Within r²SCAN+rVV10, Cd$_{3}$ClI$_{2}$P [Pm, no. 6] is found to have a magnetic moment of 0.0 μB/atom.